DFT results

When the (100) surface of PdNiSi2 (space group Pmn21) (6.8 Å film) is calculated with DFT-LDA, the work function is 4.7 eV.